{"formula": "Fe₂MnSi", "sg": "Fm3̄m, no. 225", "xc": "r2SCAN", "ΔHf [eV per atom]": -0.18}
{"formula": "Mn", "sg": "Im-3m", "xc": "r2SCAN", "ΔHf [eV per atom]": 0.00, "experimental value": "Mn (β, P4332): formation enthalpy = 2 kJ/mol (298 K)"}